DFT results

Q: What does DFT (r2SCAN) give for Cr on Ga's site in luzonite Ga3AlAs4 in P-43m (an ordered alloy)?
A: The Cr local moment for q = -1 (PAW sphere) is 3.27 μ_B and the Cr local moment for q = -2 (PAW sphere) is 3.53 μ_B.

Q: What does r2SCAN+rVV10 give for Cr on Mo's site in 2H-MoTe2 in P63/mmc (remark: this charge state isn't settled)?
A: The Cr local moment for q = -1 (PAW sphere) is 2.35 μ_B.

Task: estimate the DFT (r2SCAN) result for Cr on Mg's site in MgZn7Se8 in F-43m (an ordered alloy).
Answer: Cr local moment for q = 0 (PAW sphere) 3.36 μ_B and Cr local moment for q = -1 (PAW sphere) 3.73 μ_B